| formula | system | method | remark | molecular ΔE_ads (negative for binding) [eV] |
|---|---|---|---|---|
| amorphous SiO2 film surface with an areal OH density of 4.1/nm² | tetrakis(dimethylamido)hafnium adsorbed on a full inhibitor layer of CF3COOH (bound by CF3COOH + OH* → C2O2F3* + H2O; 3.4 per nm²), lateral cell area: 1.45 nm² | rev-vdW-DF2//r2SCAN+rVV10 | not checked against measurements; one patch of a glass that a learned potential made; the slab has a lower form | -0.37 |
| amorphous Si3N4 surface with 4.3 NH2 nm⁻² and 4.3 NH nm⁻² | MoO2Cl2 adsorbed on a full inhibitor layer of acetic acid (bound by AcOH + NH2* → C2H3O2* + NH3; 4.3 per nm²), lateral cell area: 1.16 nm² | ωB97M-V//r2SCAN+rVV10 | not checked against measurements; one patch of a glass that a learned potential made; the slab has a lower form | -1.08 |
| bare Ru(0001) slab | HfCl4 adsorbed on a full inhibitor layer of butylphosphonic acid (bound by BuPO3H2 → PC4H10O3* + ½ H2; 5.7 per nm²), lateral cell area: 1.57 nm² | optB88-vdW//r2SCAN+rVV10 | not checked against measurements; the reference layer relaxed to a lower form | -0.57 |